amorphous HfO₂ with an initial OH density of 6.7 × 10¹⁴ cm⁻², after adsorbing 3.3 × 10¹⁴ HCl cm⁻², 1.20 nm² cell | r2SCAN+rVV10 (remark: a rebuilt layer, which a real surface needn't reach; one patch of a glass that a learned potential made) | vacuum level shift relative to the unmodified surface, referenced to the electrostatic potential deep in the slab: 0.86 eV
rearranged form of bare β-Si3N4(0001), after replacing 2 N by 3 O at 2.7 places per nm², 1.50 nm² cell | HSE06//r2SCAN+rVV10 (remark: a rebuilt layer, which a real surface needn't reach) | vacuum level shift relative to the unmodified surface, referenced to the electrostatic potential deep in the slab: 0.24 eV
AlN(10-10), with one NH2 on each top Al and one H on each top N, after adsorbing 1.1 HCl per nm², 0.93 nm² cell | r2SCAN+rVV10 | vacuum level shift relative to the unmodified surface, referenced to the electrostatic potential deep in the slab: 0.44 eV
Si(100)-(2×1), with one OH and one H on each dimer, and every OH on the same side of the row, after replacing 2.5 OH per nm² by Cl, 1.18 nm² cell | r2SCAN+rVV10 (remark: this method missed its lab check on level shifts) | vacuum level shift relative to the unmodified surface, referenced to the electrostatic potential deep in the slab: 0.76 eV